Task: estimate the GGA-PBE result for a (110)-oriented surface of TiVSi4 [F222] (4.1 Å thin film).
Answer: surface energy γ 1.83 J/m2

Q: What does r2SCAN meta-GGA give for the (110) surface of CaBrCl [P2/m] (7.1 Å film)?
A: The surface energy γ is 0.30 J/m2.

Task: estimate the DFT-LDA result for the (010) surface of In3Ga2P3As2 [Imm2] (8.1 Å film).
Answer: surface energy γ 0.76 J/m2

Task: estimate the PET-OMat-S (machine-learned potential) result for a (10-10)-oriented surface of RuAl2 [P-3m1] (19.8 Å thin film).
Answer: surface energy γ 1.52 J/m2

Q: What does DFT-LDA give for a (11-20)-oriented surface of Al2PAs [R3m] (13.8 Å thin film) (remark: doubtful: it includes the strain energy of another functional's geometry)?
A: The surface energy γ is 0.98 J/m2.

Q: What does GGA-PBE give for a (001)-oriented surface of Au3Bi [Pmmn] (12.3 Å thin film)?
A: The surface energy γ is 0.33 J/m2.

Q: What does PBE+D4 give for a (110)-oriented surface of MgZnO2 [P4/mmm] (6.4 Å thin film) (remark: doubtful: it includes the strain energy of another functional's geometry)?
A: The surface energy γ is 0.97 J/m2.

Task: estimate the RPBE result for the (100) surface of NaZnSb [P4/nmm] (11.0 Å film) (remark: doubtful: it includes the strain energy of another functional's geometry).
Answer: surface energy γ 0.36 J/m2

Task: estimate the PW91 result for the (001) surface of rock-salt ZnO [Fm-3m] (6.4 Å film) (remark: doubtful: it includes the strain energy of another functional's geometry).
Answer: surface energy γ 0.52 J/m2

Task: estimate the r2SCAN meta-GGA result for a (100)-oriented surface of SrCu2O3 [Cmmm] (7.8 Å thin film) (remark: doubtful: it includes the strain energy of another functional's geometry).
Answer: surface energy γ 0.96 J/m2

Q: What does SevenNet-0 (machine-learned potential) give for the (11-20) surface of LaCo2Ge [R-3m] (8.1 Å film)?
A: The surface energy γ is 1.20 J/m2.

Task: estimate the GGA-PBEsol result for a (10-10)-oriented surface of CdAl [R-3m] (5.1 Å thin film).
Answer: surface energy γ 0.59 J/m2

Task: estimate the PBE+D3(BJ) result for a (11-20)-oriented surface of CdZnTe2 [P3m1] (6.8 Å thin film) (remark: doubtful: it includes the strain energy of another functional's geometry).
Answer: surface energy γ 0.36 J/m2

Q: What does GGA-PBEsol give for the (0001) surface of trigonal Te [P3221] (4.0 Å film)?
A: The surface energy γ is 0.61 J/m2.

Q: What does EAM (force field) give for a (110)-oriented surface of fluorite-type Al2Cu (16.4 Å thin film)?
A: The surface energy γ is 1.04 J/m2.

Task: estimate the rigid-ion Morse (force field) result for a (010)-oriented surface of SnSiO4 [Cmmm] (9.6 Å thin film).
Answer: surface energy γ 2.02 J/m2

Q: What does PET-OMat-S (machine-learned potential) give for a (001)-oriented surface of TiGeSi [C2/c] (4.4 Å thin film)?
A: The surface energy γ is 1.39 J/m2.

Task: estimate the MACE-MPA-0 (machine-learned potential) result for a (010)-oriented surface of PtPd3Ni2Si3 [Amm2] (15.9 Å thin film).
Answer: surface energy γ 1.70 J/m2

Q: What does r2SCAN meta-GGA give for the (100) surface of WTiO4 [Pmn21] (8.5 Å film)?
A: The surface energy γ is 1.36 J/m2.

Q: What does GGA-PBEsol give for the (11-20) surface of Pb3S2Se [P-3m1] (6.3 Å film)?
A: The surface energy γ is 0.62 J/m2.

Task: estimate the GGA-PBE result for the (010) surface of Nb3TiO8 [Cmmm] (10.4 Å film).
Answer: surface energy γ 0.57 J/m2

Q: What does PET-OMAD-S (machine-learned potential) give for a (11-20)-oriented surface of GaSbP6 [R3m] (7.3 Å thin film)?
A: The surface energy γ is 0.41 J/m2.

Task: estimate the PET-MAD-S 1.6 (machine-learned potential) result for a (11-20)-oriented surface of In2Ga3As5 [R3m] (8.2 Å thin film).
Answer: surface energy γ 0.58 J/m2

Task: estimate the DFT-LDA result for a (001)-oriented surface of MnP-type nickel germanide (8.5 Å thin film).
Answer: surface energy γ 1.79 J/m2

Task: estimate the BLYP result for a (11-20)-oriented surface of PbCdTe2 [R-3m] (9.0 Å thin film) (remark: doubtful: it includes the strain energy of another functional's geometry).
Answer: surface energy γ -0.08 J/m2

Q: What does PET-MAD-S 1.6 (machine-learned potential) give for the (111) surface of AuCu3-type YSn3 [Pm-3m] (13.4 Å film)?
A: The surface energy γ is 0.45 J/m2.

Task: estimate the GGA-PBEsol result for a (001)-oriented surface of nickel monosilicide [Pmmn] (18.7 Å thin film).
Answer: surface energy γ 2.14 J/m2

Q: What does PET-MAD-S 1.6 (machine-learned potential) give for a (11-20)-oriented surface of Li4MgHg2Ge [R3m] (9.1 Å thin film)?
A: The surface energy γ is 0.65 J/m2.

Q: What does PET-OMat-S (machine-learned potential) give for a (010)-oriented surface of TlBS3 [P2_1/c] (5.9 Å thin film)?
A: The surface energy γ is 0.02 J/m2.

Task: estimate the DFT-LDA result for the (001) surface of GeSb [Fm-3m] (5.7 Å film).
Answer: surface energy γ 0.33 J/m2

Task: estimate the GGA-PBEsol result for a (0001)-oriented surface of C40 tantalum disilicide [P6_422] (10.9 Å thin film).
Answer: surface energy γ 2.62 J/m2

Q: What does DFT-LDA give for the (001) surface of C54 TiGe2 [Fddd] (8.8 Å film) (remark: doubtful: it includes the strain energy of another functional's geometry)?
A: The surface energy γ is 1.93 J/m2.